At the PET-OMat-S+D3(BJ) (machine-learned potential) level, CaZn3O4 in I-42m (uniaxial strain ε = +1% along [100]) shows a V/N of 13.2 Å³/atom.
At the SevenNet-l3i5 (machine-learned potential) level, PbSnO2S in I4mm shows a ΔE_f of -0.87 eV/atom.
At the PET-MAD-S 1.6 (machine-learned potential) level, In2Ga3N2As3 in Imm2 shows a V/N of 19.5 Å³/atom.
At the SCAN level, Cs2YAsSe in P-6m2 (remark: doubtful: so small a gap may close between the k-points) shows a theoretical VBM–CBM gap of 0.10 eV.
According to DFT (PBE), K2NiF4-type Sr2ZrO4 (under an applied pressure of 4 GPa) has a theoretical VBM–CBM gap of 3.27 eV.
According to r2SCAN meta-GGA, a sheet of SnSSe has a wavenumber of the lowest-lying optical phonon at the Brillouin zone centre (negative if imaginary) of 69.61 cm^-1.
At the DFT-LDA level, Pb2SiO4 in I4/mmm shows a directionally averaged hole effective mass (harmonic mean) of 0.795 m_e.
According to DFT (PBE), a 2D sheet of MoVS4 (same cell size and shape as HfVS4) has a near-Fermi-level density of states (DOS, window half-width ≈ 0.2 eV) of 0.655 states/eV per atom, a degree of spin polarisation around E_F of -4.26 % and a largest local magnetic moment (spin contribution) of 0.781 μ_B.
According to PET-OMat-S (machine-learned potential), Sn3As4 in P63/m has a K_0 of 27 GPa.
At the EAM (force field) level, Fe2Co3Pt3 in Fmmm shows an arithmetic mean of the Voigt and Reuss shear moduli of 53.54 GPa and a Young's modulus (Voigt–Reuss–Hill average) of 147.5 GPa.
At the DFT (PBE) level, Ta2NbN3 in P-6 (-1% biaxial strain in the (10-10) plane) (remark: doubtful: the average over energy may be far from the value at the Fermi level itself, and can even change the other way) shows a near-Fermi-level density of states (DOS, window half-width ≈ 0.2 eV) of 0.106 states/eV per atom.
At the DFT (PBEsol) level, HfSnO4 in Cmmm (under an applied pressure of 7.5 GPa) shows a static dielectric constant of 16.1.